First-principles data

* TlPaBr6 (space group C2/m): r2SCAN+rVV10 average QTAIM charge of Tl 0.75 e, average QTAIM charge of Pa 2.42 e, average QTAIM charge of Br -0.53 e
* ZnGaBi (space group F-43m): r2SCAN average QTAIM charge of Zn 0.10 e, average QTAIM charge of Ga 0.09 e, average QTAIM charge of Bi -0.19 e
* tetragonal Mn₂NiPd₅ (space group I4/mmm): r2SCAN average QTAIM charge of Mn 0.93 e, average QTAIM charge of Ni 0.09 e, average QTAIM charge of Pd -0.39 e
* rhombohedral CaCrTi(PO₄)₃ (space group R3c): r2SCAN+U average QTAIM charge of Ca 1.69 e, average QTAIM charge of Cr 2.03 e, average QTAIM charge of Ti 2.50 e, average QTAIM charge of P 3.91 e, average QTAIM charge of O -1.50 e
* orthorhombic TlSr₂CoO₅ (space group Cmc2₁): r2SCAN+U average QTAIM charge of Tl 1.47 e, average QTAIM charge of Sr 1.60 e, average QTAIM charge of Co 1.59 e, average QTAIM charge of O -1.25 e
* monoclinic Ba₂Rh₂Sn₃ (space group C2/m): r2SCAN average QTAIM charge of Ba 1.18 e, average QTAIM charge of Rh -0.97 e, average QTAIM charge of Sn -0.14 e
* Li3Bi2PuSe6 (space group C2/m): r2SCAN average QTAIM charge of Li 0.91 e, average QTAIM charge of Bi 1.17 e, average QTAIM charge of Pu 1.74 e, average QTAIM charge of Se -1.14 e
* tetragonal WPt₈ (space group I4/mmm): r2SCAN average QTAIM charge of W 1.55 e, average QTAIM charge of Pt -0.19 e